{"compound": "the gas-phase dissociative ionization e⁻ + Zr(NMe2)3 → Zr(NMe2)2⁺ + NMe2 + 2 e⁻", "method": "B2GP-PLYP-D3(BJ)//ωB97X-D3(BJ)", "remark": "not checked against measurements", "thermochemical reaction threshold ΔE(0 K) [eV]": 9.34}
{"compound": "clean (001) surface of monoclinic HfO₂", "system": "ordered monolayer of the carboxylic acid C19H38O2 (R-COOH → RCOO* + H*, R = octadecyl, H* on a surface anion)", "method": "r2SCAN+rVV10 on rev-vdW-DF2 geometries", "remark": "this kind of calculation missed its lab check; at one density or more, includes a rearrangement of the surface", "more stable of the coverages 2.53 and 3.79 by energy per molecule [molecules/nm²]": 2.53}
{"compound": "amorphous SiO₂ with 4.1 OH groups/nm²", "system": "Mo atom (in a molecule with no bond to the surface; bonded to 12 C) of intact adsorbed Mo(C6H6)2, coverage 0.69 per nm²", "method": "r2SCAN on r2SCAN+rVV10 geometries", "remark": "one small patch, and a learned potential made the glass; the surface is metastable, as it has a lower form", "initial-state Bader charge of Mo (no core hole) [e]": 0.93, "q_Bader(Mo) with the core hole (hole charge included) [e]": 0.77, "Bader electron gain ΔN of the adsorbate in response to core ionization (overestimates the transferred charge)": 0.08}
{"compound": "amorphous In-Ga oxide (In:Ga = 1:1)", "system": "O atom (neighbours Ga at 1.83 Å (which has 4 O), Ga at 1.92 Å (4 O), In at 2.12 Å (5 O); 3.94 Å from the defect) at an O vacancy (charge +2; the missing O was bonded to 1 In and 2 Ga; nearest metals Ga at 1.7 Å, Ga at 1.8 Å, In at 2.1 Å, Ga at 3.0 Å and Ga at 3.2 Å)", "method": "LAK ΔSCF on r2SCAN geometries", "remark": "not checked against measurements; a learned potential made the glass; without the cell's charged background, about 0.2 eV higher per unit of positive charge", "ΔBE(O 1s) relative to the O mean in the defect-free film [eV]": 0.57}
{"compound": "the reaction CH3CH(CH3)O* + N2H4* → CH3CH(CH3)OH* + NH2NH* on N/Ti-terminated TiN(100)", "method": "RPBE//rev-vdW-DF2", "remark": "not checked against measurements", "energy of reaction with all species adsorbed separately [eV]": 0.56}
{"compound": "amorphous Si₃N₄ with 4.3×10¹⁴ cm⁻² NH₂ and 4.3×10¹⁴ cm⁻² NH", "system": "Mo(CO)6 adsorbed on a full inhibitor layer of acetylacetone (enol) (bound by Hacac + NH2* → C5H7O2* + NH3; 3.4 per nm²), 1.16 nm² cell", "method": "r2SCAN+rVV10", "remark": "not checked against measurements; one patch of a glass that a learned potential made; the slab has a lower form", "molecular E_ads, negative for exothermic adsorption [eV]": -0.51}
{"compound": "N₂ on an amorphous InGaZnO₄ film surface with [OH] = 6.9 nm⁻²", "system": "coverage 0.86 per nm², intact", "method": "rev-vdW-DF2//r2SCAN+rVV10", "remark": "not checked against measurements; one small patch, and a learned potential made the glass; the surface is metastable, as it has a lower form", "electronic adsorption energy ΔE_ads, exothermic negative [eV]": -0.19}
{"compound": "cubic CoSi₂", "space_group": "Fm3̄m, No. 225", "system": "freestanding 1.13 nm thick membrane with (110) surface orientation, made, 6 atomic layers", "method": "PBEsol on rescaled r2SCAN geometries", "DOS at E_F [states/(eV atom)]": 0.390}
{"compound": "diamond cubic Si", "space_group": "Fd-3m", "system": "B on Si's site next to interstitial Cr, charge +1, spin 2, about Cs symmetry, nucleus: B with 4 Si at 2.09 to 2.19 Å and 1 Cr at 2.23 Å, part of the defect, 2.23 Å from the atom with the most spin", "method": "HSE06", "e²qQ/h for ¹¹B [MHz]": -0.87, "η": 0.89, "site spin magnetisation (Voronoi-cell integration) [electrons]": -0.005, "local s-channel spin population (PAW-sphere projection) [electrons]": -0.008, "local p-channel spin population (PAW-sphere projection) [electrons]": -0.021}
{"compound": "Kr + Ag system (two neutral atoms in free space)", "system": "lowest electronic state found, head-on collision, by centre-of-mass energy", "method": "scalar-relativistic CCSD(T)", "remark": "not checked against measurements", "r_min at 3000 eV [Å]": 0.4707}
{"compound": "the reaction cyclo[C(CH2CH3)CH2CH2CHCHCH]* → cyclo[C(CH2CH3)CH2CHCHCHCH]* + H* on Mo(111)", "method": "rev-vdW-DF2", "length of the breaking C-H bond in the transition state [Å]": 1.51, "ν‡ (magnitude of the imaginary frequency, fixed slab) [cm⁻¹]": 918, "total net Bader charge of the adsorbed species in the TS geometry [e]": -1.00, "zero-point energy contribution to the forward activation barrier [eV]": -0.15}
{"compound": "the aqueous cleavage of the Si-Ge bond of SiH(GeH3)(OH)-GeH3 (a cluster model of SiGe) by OH⁻", "system": "3 further explicit waters, etchant at 1 mol/L, associative path", "method": "ωB97M-V/C-PCM//B3LYP-D4", "remark": "this method missed its lab check; ωB97M-V's barriers for Ge and SiGe are far above those from measured etch rates", "Gibbs free energy barrier at 25 °C (largest rise from the reactants or any preceding minimum) [kJ/mol]": 49.3, "log10 of the reaction rate per bond in 1/s from the Eyring equation at 25 °C with 1 M etchant": 4.2}
{"compound": "monoclinic ordered Hf₀.₅Zr₀.₅O₂", "space_group": "Pc, No. 7", "system": "Mg_Hf center, net spin 0 μB at charge 0 and 1 μB at charge -1", "method": "HSE06", "remark": "the same atoms are lower as another defect; one charge is never the lowest (negative U); one vibration describes it poorly; the host also self-traps holes; such barriers missed their lab check, and real ones can be far lower", "classical activation energy for hole capture at charge -1, from the CC diagram [eV]": 0.46}
{"compound": "sinoite (Si₂ON₂)", "system": "As_N center", "method": "r2SCAN", "nearest-neighbour As–Si distance, charge state -2 [Å]": 2.20, "As displacement from the ideal lattice site, charge state -2 [Å]": 2.26}
{"compound": "Ni3Bi2S2", "space_group": "C2/m", "system": "r2SCAN structure, axes c < b < a", "method": "LAK + Boltzmann transport with a constant mean free path", "remark": "not checked against measurements", "transverse orbital magnetoresistance Δρ/ρ at Bλ = 100 T nm (averaged over three axes) [%]": 1.3, "transverse orbital magnetoresistance Δρ/ρ at Bλ = 1000 T nm (averaged over three axes) [%]": 40, "orbital LMR at B × MFP = 100 T nm (mean of three axes) [%]": 0.70, "orbital LMR at B × MFP = 1000 T nm (mean of three axes) [%]": 17}
{"compound": "amorphous TiO₂ with 4.1 OH/nm²", "system": "reaction MoCl5 → MoCl4* + Cl* at a full inhibitor layer of butanethiol (bound by BuSH + OH* → C4H9S* + H2O; 2.7 per nm²), less one molecule per cell,, 1.46 nm² cell, gas at 10 Pa", "method": "transition-state theory on rev-vdW-DF2//r2SCAN+rVV10", "remark": "not checked against measurements; from a constrained structure, not a true saddle; one patch of a glass that a learned potential made; the product can fall back, so it assumes a further step that takes 1 s; the top may be a constrained point on the way into the layer; with estimated vibrations", "log10(net TOF / s⁻¹) at 250 °C, without competing reactions": -3.1, "log10(net TOF / s⁻¹) at 400 °C, without competing reactions": -5.1, "log10(net TOF / s⁻¹) at 550 °C, without competing reactions": -6.7}